DFT results

Ag₂CuAsSe₄ in No. 82 was studied in r²SCAN+rVV10, where its mean Bader charge (Ag) equals 0.34 e, its mean Bader charge (Cu) equals 0.44 e, its mean Bader charge (As) equals 0.62 e and its mean Bader charge (Se) equals -0.43 e. Within r²SCAN+rVV10, CuC₁₀O₂N₂H₈S₂ in No. 2 is found to have a mean Bader charge (N) of -0.74 e, a mean Bader charge (H) of 0.10 e, a mean Bader charge (Cu) of 0.95 e, a mean Bader charge (C) of 0.13 e, a mean Bader charge (O) of -0.65 e and a mean Bader charge (S) of -0.11 e.